DFT results

* amorphous InGaZnO4 of low density (4.75 g/cm³), O atom (of a hydroxyl; neighbours Ga at 1.92 Å (which has 4 O), In at 2.15 Å (5 O); H at 0.973 Å; 0.97 Å from the defect) at interstitial H (charge +1; as a hydroxyl; nearest metals Ga at 2.6 Å, In at 2.8 Å, Ga at 2.9 Å, Zn at 3.0 Å and Zn at 3.4 Å), 1 eV broadening, energy scale calibrated to ZnO's measured peak: LAK with a full core hole on r²SCAN geometries (remark: such values missed their lab check; a learned potential made the glass) O K-edge onset energy (σ = 0.25 Mb) 534.00 eV, absorption-weighted mean photon energy ⟨E⟩ at the O K edge from 528 to 548 eV 539.24 eV, X-ray absorption peak energy Ep (O K edge, 1st of 2 peaks) 536.6 eV, energy of the 2nd of 2 maxima in the oxygen K-edge X-ray absorption spectrum 544.5 eV